1. trigonal Zr₂O (P-3m1): r2SCAN interband ε2 at 0.5 eV 16, interband ε2 at 0.75 eV 22, interband ε2 at 1 eV 20, interband ε2 at 1.25 eV 20, interband ε2 at 1.5 eV 22, interband ε2 at 2 eV 18
2. hexagonal Ca₃AuAl₃Si₂ (P-62m): r2SCAN interband ε2 at 0.5 eV 9.1, interband ε2 at 0.75 eV 5.1, interband ε2 at 1 eV 6.2, interband ε2 at 1.25 eV 21, interband ε2 at 1.5 eV 37, interband ε2 at 2 eV 29
3. cubic MoMnRhGe (F-43m): r2SCAN interband ε2 at 0.5 eV 21, interband ε2 at 0.75 eV 17, interband ε2 at 1 eV 22, interband ε2 at 1.25 eV 17, interband ε2 at 1.5 eV 23, interband ε2 at 2 eV 28
4. tetragonal La₂Zn₅Si₃ (P-4m2): r2SCAN interband ε2 at 0.5 eV 96, interband ε2 at 0.75 eV 65, interband ε2 at 1 eV 44, interband ε2 at 1.25 eV 45, interband ε2 at 1.5 eV 35, interband ε2 at 2 eV 28
5. orthorhombic Zr₄TiGa₃ (Pmm2): r2SCAN interband ε2 at 0.5 eV 59, interband ε2 at 0.75 eV 30, interband ε2 at 1 eV 27, interband ε2 at 1.25 eV 30, interband ε2 at 1.5 eV 25, interband ε2 at 2 eV 21
6. Ta3CoB7 (Cmcm): r2SCAN interband ε2 at 3 eV 14, interband ε2 at 5 eV 10
7. monoclinic La₆Sn₂AsSe₃ (C2/m): r2SCAN+rVV10 interband ε2 at 3 eV 8.0, interband ε2 at 5 eV 7.2
8. tetragonal Ni₂RuAl₃ (P4/mmm): r2SCAN interband ε2 at 0.5 eV 46, interband ε2 at 0.75 eV 31, interband ε2 at 1 eV 26, interband ε2 at 1.25 eV 20, interband ε2 at 1.5 eV 17, interband ε2 at 2 eV 13